First-principles data

CaAu2Zn5(010) slab (space group No. 71), 11.1 Å thick film by DFT-HSE06 -> calculated band gap 0.0 eV
γ-TaNO, Na replacing Ta (NaTa) (next to 4 N and 2 O), 1-in-16 replacement by PET-OMat-S (machine-learned potential) -> substitution energy 6.5 eV
CsGaSe2 (space group No. 5), neutral Se-site vacancy (VSe) (4-fold site), relative to the pure elements, supercell of 32 atoms by AM05 (remark: doubtful: it includes the strain energy of another functional's geometry) -> formation energy 2.3 eV
Ga3NP2(010) slab (space group No. 44), 10.9 Å thick film by DFT-r2SCAN -> electron affinity 4.7 eV
Ti5Si3 (space group P63/mcm), Li substituting for Ti (15-fold site), 1 in 20 by mBEEF (remark: doubtful: it includes the strain energy of another functional's geometry) -> substitution energy 1.5 eV
WSb2S (space group C2/m) by MACE-MPA-0 (machine-learned potential) -> lowest optical phonon at the zone centre (negative if imaginary) 32.61 cm⁻¹
GaP by r2SCANh -> calculated widest gap near the Fermi level 2.304 eV, calculated gap between filled and empty levels 2.304 eV [observed: band gap 2.26 eV (cubic, 300 K)]
Sc6CuSe2 (space group P-62m) by DFT-PBEsol -> bulk modulus 83 GPa
HfAsP(100) slab (space group No. 129), 14.3 Å thick film by DFT-PBEsol -> surface energy 1.6 J/m²
CoPtSe4 (space group No. 12), sheet, 1 ML by DFT (LDA) -> density of states within about 0.2 eV of the Fermi level 0.861 states/eV per atom
elpasolite-type K2LiFeF6 (space group No. 225), Cl replacing F (ClF), 1-in-24 replacement by r2SCAN+rVV10 -> substitution energy 2.8 eV
ordered Ta2.5Nb0.5Rh (space group No. 115), W replacing Nb (WNb), 1-in-4 replacement by PET-OMat-S (machine-learned potential) -> substitution energy 0.4 eV
tetragonal Pb3O4, Ge replacing Pb (GePb) (6-fold site), 1-in-12 replacement by DFT (LDA) (remark: doubtful: it includes the strain energy of another functional's geometry) -> substitution energy -2.3 eV
Mg5Ag2Zn (space group Pbam) by DFT (LDA) -> density of states within about 0.4 eV of the Fermi level 0.282 states/eV per atom
Sr2CuO3 (space group No. 71), P replacing Cu (PCu), 1-in-5 replacement by DFT-HSE06 (remark: doubtful: it includes the strain energy of another functional's geometry) -> substitution energy -2.3 eV
double perovskite Cs2NaErCl6, La replacing Er (LaEr), 1-in-4 replacement by DFT-r2SCAN (remark: doubtful: the cells may be in different spin or electronic states, so their differences needn't come from the stated change) -> substitution energy -3.7 eV